DFT results

formula	space group	system	theory	remark	result	experiment
BiSnSbTe4	C2/m	nanosheet, 1 ML	DFT (LDA)	-	VBM depth below vacuum 5.21 eV	-
InGaAs2	P3m1	(11-20) surface, 6.2 Å film	BLYP	-	E_vac − E_CBM 4.00 eV	-
Ti2HfSr2BaO9	P-3m1	-	DFT-PBE	-	ΔEf -3.22 eV/atom	-
gallium aluminum nitride (GaAl3N4)	P-43m	neutral vacancy on the Al sublattice, 32-atom supercell, elemental reference states	DFT-PBE	doubtful: it includes the strain energy of another functional's geometry	defect formation enthalpy ΔHf 9.04 eV	-
GeSc2SeTe3	Imm2	(100) surface, 8.6 Å film	DFT-r2SCAN	-	E_vac − E_CBM 4.10 eV	-
Ga2PAs	P3m1	-	HSE06@PBE	-	theoretical direct gap Eg,dir 1.623 eV	GaP0.5As0.5 (alloy, F-43m): smallest direct gap 2.04 eV (polycrystal, 1e+17 carriers per cm³, 300 K, electroreflectance)
IrSbTe (100)	Pca21	slab thickness = 9.6 Å	DFT-PBEsol	-	surface energy per unit area 1.16 J/m²	-
Cd3S2Se	P-3m1	(11-20) surface, 7.7 Å film	PET-OMAD-S (machine-learned potential)	-	surface energy per unit area 0.60 J/m²	-
intermetallic LiCo2	P63/mmc	substitutional Ni impurity at the Co site (site 1 of 2), 12.5% Ni doping	DFT-PBEsol	-	density of states within about 0.4 eV of the Fermi energy 1.011 states/eV per atom; degree of spin polarisation around EF -54.97 %; total magnetization of the cell 10.7 μB; largest local spin magnetic moment μ_spin 1.666 μB	-
Ga4PAs2Sb	I-4	substitutional Ge impurity at the Sb site, site fraction 1/4	DFT-PBEsol	-	theoretical largest spacing between adjacent energy levels near the Fermi level 0.420 eV; theoretical E_LUMO − E_HOMO 0.000 eV	-
magnesium zinc oxide (MgZnO2)	I41/amd	(001) surface, slab thickness = 8.5 Å	DFT-PBEsol	-	surface energy per unit area 0.86 J/m²	-
GaIn2P2Sb (11-20)	P3m1	slab thickness = 6.4 Å	DFT-HSE06	-	theoretical bandgap energy 1.06 eV	-
2H-WSe2	P63/mmc	Cl substituting for Se, 1 in 16	DFT-PBE	doubtful: it includes the strain energy of another functional's geometry	substitution energy 0.86 eV	-
MnPdNiAl	P4mm	(110) surface, 4.2 Å film	DFT-PBE	-	density of states within about 0.2 eV of the Fermi energy 0.555 states/eV per atom; degree of spin polarisation around EF -19.95 %; largest local spin magnetic moment μ_spin 3.745 μB	-
NbTaCN (11-20)	R3m	slab thickness = 7.9 Å	DFT-PBE	-	work function φ 3.86 eV	-
titanium platinum silicide (TiPtSi2)	Pmn21	-	DFT-r2SCAN	-	density of states within about 0.2 eV of the Fermi energy 0.391 states/eV per atom	-
chalcopyrite CuGaSe2	I-42d	(110) surface, 8.0 Å film	DFT-PBEsol	doubtful: it includes the strain energy of another functional's geometry	surface energy per unit area 0.43 J/m²	-
cobalt tungsten phosphide (CoWP)	Pnma	-	DFT-PBE	-	average volume per atom 12.2 A^3/atom	-
Ga2TeSe	P3m1	nanosheet, 2-layer-thick film	PBE+D3(BJ)	doubtful	VBM depth below vacuum 5.43 eV	-
rhodium silicide	P21/c	-	PET-OMAD-S (machine-learned potential)	-	ΔEf -0.90 eV/atom	RhSi (P213): formation enthalpy -122.17 kJ/mol
ScGe2SbSe5	P3m1	nanosheet, 1 ML	rev-vdW-DF2	-	cleavage energy 0.38 J/m²	-
SnGe2SiO8	Pm	-	DFT-PBEsol	-	CBM effective mass 0.25 m_0	-
intermetallic Nb3Co5Ni3	Cm	-	DFT-PBE	-	magnetization M 0.24 Bohr magnetons per atom	-
ZnCd2SSe2 (010)	Cm	slab thickness = 8.4 Å	DFT-PBE	-	E_vac − E_CBM 4.25 eV	-
C15 Al2Ca	-	substitutional Pb impurity at the Al site, site fraction 1/32	DFT-r2SCAN	-	substitution energy 0.25 eV	-
Ni2SiGe (010)	Pmc21	slab thickness = 11.3 Å	DFT-PBEsol	-	theoretical bandgap energy 0.00 eV	-
Sb2TeSe	P3m1	S substituting for Se (site 1 of 3), 1 in 12	PBE+D3(BJ)	-	lattice parameter a 4.188 Å; unit-cell edge length c 22.76 Å; ⟨dNN⟩ (dopant site, 3-fold coordination) 2.728 Å; change in average atomic volume -0.429 %	-
TaNbN	P3m1	-	DFT-PBEsol	-	density of states within about 0.4 eV of the Fermi energy 0.414 states/eV per atom	-
boron nitride	P-6m2	nanosheet, 4-layer-thick film	rev-vdW-DF2	doubtful	VBM depth below vacuum 6.04 eV	-
scandium indium nitride (Sc2InN3)	P-3m1	substitutional S impurity at the N site (next to 6 Sc), site fraction 1/12	r2SCAN+rVV10	-	substitution energy 1.54 eV	-
AuIn2	Fm-3m	Cd substituting for In, 1 in 16	DFT-r2SCAN	doubtful	density of states within about 0.4 eV of the Fermi energy 0.309 states/eV per atom	-
gallium aluminum nitride (Ga2AlN3)	Imm2	(010) surface, slab thickness = 14.2 Å	HSE06@PBE	-	VBM depth below vacuum 6.79 eV	-